{"compound": "orthorhombic ScSbO4", "space_group": "Cmmm", "system": "free holes", "method": "r2SCAN+SOC", "S at carrier concentration 1e+18 cm⁻³ and T = 900 K [uV/K]": 717, "S at carrier concentration 1e+19 cm⁻³ and T = 900 K [uV/K]": 519, "S at carrier concentration 1e+20 cm⁻³ and T = 900 K [uV/K]": 323, "S at carrier concentration 1e+21 cm⁻³ and T = 900 K [uV/K]": 150}